Relaxed structures from a DFT study of atomic H adsorbed on Al/Rh-terminated RhAl(110) precovered with 4.9 I per nm²

They can include metastable forms and reference structures, such as a clean host or a free molecule. Learned potentials proposed many of the starting structures, and made any amorphous part.

A slab (Al32HI5Rh32), relaxed in rev-vdW-DF2 with the first 32 atoms held:
70
Lattice="10.3569 0 0 -3.4523 9.7646 0 0 0 22.5" pbc="T T F"
Rh 0.863 1.221 6
Al 3.452 1.221 6
Rh 6.042 1.221 6
Al 8.631 1.221 6
Al 0 3.662 6
Rh 2.589 3.662 6
Al 5.178 3.662 6
Rh 7.768 3.662 6
Rh -0.863 6.103 6
Al 1.726 6.103 6
Rh 4.315 6.103 6
Al 6.905 6.103 6
Al -1.726 8.544 6
Rh 0.863 8.544 6
Al 3.452 8.544 6
Rh 6.042 8.544 6
Al 0 0 8.114
Rh 2.589 0 8.114
Al 5.178 0 8.114
Rh 7.768 0 8.114
Rh -0.863 2.441 8.114
Al 1.726 2.441 8.114
Rh 4.315 2.441 8.114
Al 6.905 2.441 8.114
Al -1.726 4.882 8.114
Rh 0.863 4.882 8.114
Al 3.452 4.882 8.114
Rh 6.042 4.882 8.114
Rh -2.589 7.324 8.114
Al 0 7.324 8.114
Rh 2.589 7.324 8.114
Al 5.179 7.324 8.114
Rh 0.86 1.225 10.194
Al 3.445 1.219 10.237
Rh 6.044 1.216 10.197
Al 0.007 3.662 10.232
Rh 2.582 3.66 10.213
Al 5.186 3.656 10.242
Rh 7.773 3.661 10.197
Rh -0.848 6.094 10.206
Rh 4.314 6.111 10.213
Al 6.904 6.11 10.237
Al -1.725 8.543 10.214
Rh 0.876 8.532 10.206
Al 3.454 8.538 10.232
Rh 6.036 8.545 10.194
Al 8.634 1.218 10.263
Al 1.736 6.096 10.254
Rh -2.576 7.369 12.239
Rh -0.902 9.736 12.238
Rh 4.364 2.379 12.272
Rh -0.782 2.461 12.292
Rh 0.887 4.848 12.332
Al 3.528 4.829 12.333
Rh 6.116 4.857 12.272
Rh 2.63 7.312 12.332
Rh 4.324 9.682 12.292
Al 5.135 0.01 12.37
Al 10.323 0.024 12.364
Al 6.937 2.418 12.362
Al 8.607 4.92 12.371
Al 0.043 7.293 12.354
Al 1.778 2.403 12.458
Al 5.231 7.288 12.458
H 2.142 5.81 13.248
I -1.259 8.215 14.648
I -0.5 3.933 14.663
I 3.027 8.925 14.663
I 3.351 2.465 14.831
I 5.701 5.786 14.831

A slab (Al32HI5Rh32), relaxed in rev-vdW-DF2 with the first 32 atoms held:
70
Lattice="10.3569 0 0 -3.4523 9.7646 0 0 0 22.5" pbc="T T F"
Rh 0.863 1.221 6
Al 3.452 1.221 6
Rh 6.042 1.221 6
Al 8.631 1.221 6
Al 0 3.662 6
Rh 2.589 3.662 6
Al 5.178 3.662 6
Rh 7.768 3.662 6
Rh -0.863 6.103 6
Al 1.726 6.103 6
Rh 4.315 6.103 6
Al 6.905 6.103 6
Al -1.726 8.544 6
Rh 0.863 8.544 6
Al 3.452 8.544 6
Rh 6.042 8.544 6
Al 0 0 8.114
Rh 2.589 0 8.114
Al 5.178 0 8.114
Rh 7.768 0 8.114
Rh -0.863 2.441 8.114
Al 1.726 2.441 8.114
Rh 4.315 2.441 8.114
Al 6.905 2.441 8.114
Al -1.726 4.882 8.114
Rh 0.863 4.882 8.114
Al 3.452 4.882 8.114
Rh 6.042 4.882 8.114
Rh -2.589 7.324 8.114
Al 0 7.324 8.114
Rh 2.589 7.324 8.114
Al 5.179 7.324 8.114
Rh 0.871 1.214 10.209
Rh 6.035 1.23 10.207
Al 8.625 1.22 10.236
Al -0.004 3.665 10.248
Rh 2.598 3.657 10.209
Al 5.178 3.655 10.226
Rh 7.767 3.656 10.203
Rh -0.858 6.106 10.202
Al 1.725 6.109 10.236
Rh 4.325 6.097 10.196
Al 6.917 6.094 10.247
Al -1.719 8.547 10.226
Rh 0.852 8.547 10.207
Al 3.459 8.539 10.212
Rh 6.05 8.537 10.196
Al 3.456 1.218 10.268
Rh 2.616 7.361 12.237
Rh 4.289 9.727 12.237
Rh -0.827 2.386 12.278
Al 1.705 2.456 12.344
Rh 6.052 4.798 12.262
Rh 0.927 4.867 12.277
Rh -2.506 7.342 12.261
Al 1.732 9.761 12.347
Al 10.311 0.011 12.371
Rh 4.375 2.428 12.368
Al -1.724 4.881 12.374
Al 3.426 4.922 12.371
Al 5.268 7.26 12.352
Rh -0.831 9.714 12.368
Al 6.962 2.399 12.468
Al 0.059 7.284 12.469
H 3.257 1.359 13.273
I 3.931 8.206 14.635
I 4.812 4.073 14.66
I -2.238 8.751 14.659
I 8.547 2.447 14.849
I 0.541 5.771 14.848

A slab (Al32HI5Rh32), relaxed in rev-vdW-DF2 with the first 32 atoms held:
70
Lattice="10.3569 0 0 -3.4523 9.7646 0 0 0 22.5" pbc="T T F"
Rh 0.863 1.221 6
Al 3.452 1.221 6
Rh 6.042 1.221 6
Al 8.631 1.221 6
Al 0 3.662 6
Rh 2.589 3.662 6
Al 5.178 3.662 6
Rh 7.768 3.662 6
Rh -0.863 6.103 6
Al 1.726 6.103 6
Rh 4.315 6.103 6
Al 6.905 6.103 6
Al -1.726 8.544 6
Rh 0.863 8.544 6
Al 3.452 8.544 6
Rh 6.042 8.544 6
Al 0 0 8.114
Rh 2.589 0 8.114
Al 5.178 0 8.114
Rh 7.768 0 8.114
Rh -0.863 2.441 8.114
Al 1.726 2.441 8.114
Rh 4.315 2.441 8.114
Al 6.905 2.441 8.114
Al -1.726 4.882 8.114
Rh 0.863 4.882 8.114
Al 3.452 4.882 8.114
Rh 6.042 4.882 8.114
Rh -2.589 7.324 8.114
Al 0 7.324 8.114
Rh 2.589 7.324 8.114
Al 5.179 7.324 8.114
Rh 0.861 1.215 10.202
Al 3.449 1.223 10.25
Rh 6.049 1.217 10.208
Al 8.63 1.212 10.23
Al 0.014 3.652 10.25
Rh 2.594 3.666 10.202
Al 5.177 3.668 10.235
Rh 7.779 3.655 10.196
Rh -0.853 6.095 10.196
Al 1.734 6.106 10.23
Rh 4.304 6.107 10.206
Al 6.915 6.096 10.21
Al -1.732 8.544 10.235
Rh 0.869 8.538 10.208
Rh 6.034 8.554 10.207
Al 3.451 8.545 10.268
Rh 6.068 4.918 12.235
Rh 7.742 7.287 12.235
Rh 4.375 2.427 12.277
Rh 9.502 2.357 12.266
Rh 0.945 4.902 12.266
Al 5.2 7.308 12.321
Rh -0.83 9.712 12.277
Al 5.167 0.008 12.36
Al 1.725 2.442 12.374
Al 6.876 2.479 12.369
Al -1.638 4.82 12.354
Al -0.045 7.338 12.369
Rh 2.613 7.288 12.366
Rh 4.357 9.754 12.366
Al 3.509 4.849 12.466
Al -3.402 9.723 12.466
H 3.806 8.294 13.296
I 7.372 5.771 14.633
I 8.238 1.639 14.658
I 1.201 6.334 14.658
I 1.631 0.009 14.846
I 3.985 3.34 14.846

A slab (Al32HI5Rh32), relaxed in rev-vdW-DF2 with the first 32 atoms held:
70
Lattice="10.3569 0 0 -3.4523 9.7646 0 0 0 22.5" pbc="T T F"
Rh 0.863 1.221 6
Al 3.452 1.221 6
Rh 6.042 1.221 6
Al 8.631 1.221 6
Al 0 3.662 6
Rh 2.589 3.662 6
Al 5.178 3.662 6
Rh 7.768 3.662 6
Rh -0.863 6.103 6
Al 1.726 6.103 6
Rh 4.315 6.103 6
Al 6.905 6.103 6
Al -1.726 8.544 6
Rh 0.863 8.544 6
Al 3.452 8.544 6
Rh 6.042 8.544 6
Al 0 0 8.114
Rh 2.589 0 8.114
Al 5.178 0 8.114
Rh 7.768 0 8.114
Rh -0.863 2.441 8.114
Al 1.726 2.441 8.114
Rh 4.315 2.441 8.114
Al 6.905 2.441 8.114
Al -1.726 4.882 8.114
Rh 0.863 4.882 8.114
Al 3.452 4.882 8.114
Rh 6.042 4.882 8.114
Rh -2.589 7.324 8.114
Al 0 7.324 8.114
Rh 2.589 7.324 8.114
Al 5.179 7.324 8.114
Rh 0.883 1.206 10.189
Al 3.47 1.222 10.245
Rh 6.036 1.22 10.203
Al 8.637 1.218 10.224
Rh 2.585 3.669 10.203
Al 5.174 3.671 10.235
Rh 7.778 3.659 10.206
Rh -0.867 6.096 10.206
Al 1.713 6.086 10.232
Rh 4.306 6.11 10.198
Al 6.895 6.097 10.245
Al -1.714 8.536 10.246
Rh 0.869 8.546 10.193
Rh 6.04 8.54 10.204
Al 3.469 8.563 10.229
Al -0.003 3.65 10.25
Rh 2.621 7.321 12.24
Rh 2.598 0.039 12.277
Rh 7.826 0.012 12.252
Rh -0.816 2.352 12.263
Rh 4.363 2.45 12.257
Rh 0.904 4.812 12.286
Rh 6.08 4.83 12.256
Rh -2.524 7.26 12.252
Al 1.75 2.43 12.379
Al 6.912 2.439 12.364
Al 3.431 4.934 12.447
Al 0.045 7.307 12.396
Al -3.4 9.702 12.386
Al -1.707 4.855 12.472
Al 5.163 7.325 12.482
Al 1.777 9.714 12.483
H 2.234 7.686 13.766
I 8.224 1.44 14.647
I 4.832 3.973 14.659
I 3.591 0.003 14.827
I -0.092 5.069 14.833
I 6.838 7.636 14.792

A slab (Al32HI5Rh32), relaxed in rev-vdW-DF2 with the first 32 atoms held:
70
Lattice="10.3569 0 0 -3.4523 9.7646 0 0 0 22.5" pbc="T T F"
Rh 0.863 1.221 6
Al 3.452 1.221 6
Rh 6.042 1.221 6
Al 8.631 1.221 6
Al 0 3.662 6
Rh 2.589 3.662 6
Al 5.178 3.662 6
Rh 7.768 3.662 6
Rh -0.863 6.103 6
Al 1.726 6.103 6
Rh 4.315 6.103 6
Al 6.905 6.103 6
Al -1.726 8.544 6
Rh 0.863 8.544 6
Al 3.452 8.544 6
Rh 6.042 8.544 6
Al 0 0 8.114
Rh 2.589 0 8.114
Al 5.178 0 8.114
Rh 7.768 0 8.114
Rh -0.863 2.441 8.114
Al 1.726 2.441 8.114
Rh 4.315 2.441 8.114
Al 6.905 2.441 8.114
Al -1.726 4.882 8.114
Rh 0.863 4.882 8.114
Al 3.452 4.882 8.114
Rh 6.042 4.882 8.114
Rh -2.589 7.324 8.114
Al 0 7.324 8.114
Rh 2.589 7.324 8.114
Al 5.179 7.324 8.114
Rh 0.862 1.21 10.2
Rh 6.042 1.216 10.198
Al 0.012 3.658 10.216
Rh 2.593 3.673 10.215
Al 5.189 3.662 10.231
Rh 7.779 3.653 10.18
Rh -0.847 6.091 10.19
Rh 4.306 6.106 10.22
Al 6.907 6.101 10.214
Al -1.731 8.54 10.236
Rh 0.872 8.541 10.21
Al 3.45 8.541 10.232
Rh 6.041 8.547 10.206
Al 3.457 1.217 10.253
Al 8.638 1.212 10.259
Al 1.732 6.102 10.265
Rh 6.124 4.859 12.234
Rh -2.553 7.261 12.237
Al 1.802 2.388 12.343
Rh 4.407 2.426 12.275
Al 6.964 2.413 12.345
Rh -0.777 2.46 12.261
Rh 0.882 4.839 12.333
Al 0.004 7.306 12.342
Rh -0.836 9.693 12.279
Rh 4.325 9.688 12.283
Al 5.139 0.026 12.424
Al 3.521 4.845 12.427
Al -1.72 4.876 12.364
Rh 2.63 7.308 12.359
Al 5.208 7.303 12.371
Al 10.342 0.003 12.474
H 2.059 5.856 13.261
I 6.552 6.337 14.639
I -0.416 3.843 14.67
I 3.128 8.893 14.689
I 1.564 0.073 14.824
I 3.895 3.348 14.82
